{"compound": "InGaZnO4 quenched into the amorphous state at 3 K ps⁻¹", "system": "O atom (bonded to 2 In and 2 Zn at 2.00 to 2.21 Å), defect-free quenched configuration #3", "method": "r2SCAN with semicore states", "remark": "such values missed their lab check; a learned potential made the glass", "quadrupole coupling C_Q of ¹⁷O [MHz]": 3.03}